First-principles data

1. MgZn3Se4 [P-43m], Sr on Mg's site, an ordered alloy: r2SCAN Bader charge of the Sr atom (defect charge 0) 1.49 e
2. 2H-molybdenum diselenide [P6<sub>3</sub>/mmc, hexagonal], Sr<sub>Mo</sub>: r²SCAN+rVV10 (remark: this charge state isn't settled) Bader charge of the Sr atom (defect charge -1) 1.27 e, Bader charge of the Sr atom (defect charge -3) 1.24 e
3. rhombohedral LAO, Sr<sub>La</sub>: r2SCAN Bader charge of the Sr atom (defect charge -1) 1.60 e
4. ordered inverse spinel zinc orthostannate [P4<sub>1</sub>22, tetragonal], Sr<sub>Zn</sub>, Wyckoff 4c, CN = 4 (O), d<sub>avg</sub> = 1.99 Å: r2SCAN Bader charge of the Sr atom (defect charge 0) 1.60 e